Calculations on SrMg2N2 (P-3m1) (carriers: electrons) with HSE yield a HSE06 conduction-band effective mass in the light-mass direction neglecting spin–orbit interaction of 0.21 mₑ, a largest principal electron effective mass (HSE06, no spin-orbit coupling) of 0.27 mₑ, an assured m*_DOS,e (HSE06, no SOC) of 0.23 mₑ, a Fermi-surface complexity factor for electrons from the HSE06 hybrid functional neglecting spin-orbit interaction of 1.0, an assured HSE06 conduction-band complexity factor without SOC of 1.0 and a minimum vertical CB1–CB2 splitting near the conduction band edge (HSE06, no SOC) of 2.34 eV. Calculations on tetragonal BeSe4Zn3 (I-42m, tetragonal) with r2SCAN+rVV10 yield a crystal density of 5.16 g cm⁻³, a decomposition energy (negative if stable) of 9 meV per atom and a cohesive energy of 3.32 eV atom⁻¹. Calculations on monoclinic Ca3LiNi (101) (P21/m, monoclinic) (NSP calculation) with r²SCAN yield a surface energy σ of 0.47 J/m². Calculations on breyite (CaO3Si) with HSE yield a theoretical direct band gap of 6.60 eV.